Computed values

| crystal | symmetry | method | result |
|---|---|---|---|
| ScPd$_2$Si$_3$ | #12 | DFT (r2SCAN) | formation energy -0.63 eV per atom |
| Pd$_7$InGe$_2$ | #139 | DFT (r2SCAN) | states at the Fermi level per eV per atom of its element (Pd 4d) 0.18; states at the Fermi level per eV per atom of its element (In 5s) 0.064; states at the Fermi level per eV per atom of its element (In 5p) 0.33; states at the Fermi level per eV per atom of its element (Ge 4s) 0.060; states at the Fermi level per eV per atom of its element (Ge 4p) 0.37 |
| Li$_3$Mg$_3$In$_2$ | #160 | DFT (r2SCAN) | absorption of a small sphere in water (400 to 700 nm) 6.6 μm²/μm³; absorption of a small sphere in water (700 to 1350 nm) 6.8 μm²/μm³ |
| K$_6$VBr$_8$ | #225 | r2SCAN+U+rVV10 shifted to the HSE06 gap | onset of direct absorption at 10 per μm 5.96 eV; direct absorption at 589 nm 0.00 per μm; efficiency of an ideal solar cell 0.5 μm thick by direct absorption 0.0 % |
| In5IBr4 | C2/m | r2SCAN+rVV10 | electron mass (along a) 0.23 m_e; electron mass (along b) 0.29 m_e; electron mass (normal to the ab plane) 1.7 m_e |
| YRh$_2$Pd$_3$ | #65 | DFT (r2SCAN) | nearest neighbours (Rh–Rh) 2.58 Å; nearest neighbours (Rh–Pd) 2.62 Å; nearest neighbours (Y–Pd) 3.01 Å |
| Sr$_2$IrPtSn$_4$ | #38 | DFT (r2SCAN) | reflectance (450 nm) 43 %; reflectance (550 nm) 45 %; reflectance (633 nm) 44 %; reflectance (650 nm) 44 % |
| Cu$_3$AuZn$_6$ | #11 | DFT (r2SCAN) | states at the Fermi level per eV per atom of its element (Cu 3d) 0.074; states at the Fermi level per eV per atom of its element (Au 5d) 0.061; states at the Fermi level per eV per atom of its element (Zn 3d) 0.006 |
| LaIn4 | Imma | DFT (r2SCAN) | permittivity at 633 nm (ε1) -17; permittivity at 633 nm (ε2) 24 |
| CsBiTeO$_6$ | #149 | DFT (r2SCAN) | electrons per atom (filled shells, Cs 5p) 6.0; band centre from the valence band top (filled shells, Cs 5p) -5.16 eV; electrons per atom (filled shells, Bi 6s) 1.0; band centre from the valence band top (filled shells, Bi 6s) -8.59 eV; electrons per atom (filled shells, Bi 6p) 1.1; band centre from the valence band top (filled shells, Bi 6p) -3.60 eV |
| Ag4ZnGa5 | C2/m | DFT (r2SCAN) | colour CIELAB (L*) 90; colour CIELAB (a*) 0.00; colour CIELAB (b*) 6; colour CIELAB (C*) 6 |
| CuPt$_2$Se$_4$ | #227 | DFT (r2SCAN) | interband ε2 (0.5 eV) 22; interband ε2 (0.75 eV) 13; interband ε2 (1 eV) 4.9; interband ε2 (1.25 eV) 8.9; interband ε2 (1.5 eV) 12; interband ε2 (2 eV) 14 |
| Cs$_2$HfCl$_4$F$_2$ | #12 | r2SCAN+rVV10 | distance to the next valence band 0.22 eV |
| Tl$_2$PaI$_4$Br$_2$ | #12 | r2SCAN+rVV10 | formation energy -1.11 eV per atom |
| Fe3Rh | Immm | DFT (r2SCAN) | electrons per atom (filled shells, Fe 3d) 6.7; band centre from the Fermi level (filled shells, Fe 3d) -2.81 eV; electrons per atom (filled shells, Rh 4d) 8.4; band centre from the Fermi level (filled shells, Rh 4d) -3.18 eV |
| CsK$_2$Mo$_3$F$_{12}$ | #166 | r2SCAN+U | effective density of valence states at 300 K 4.6e+20 per cm³; distance to the next valence band of its spin 0.15 eV; distance to the valence top of the other spin 0.23 eV |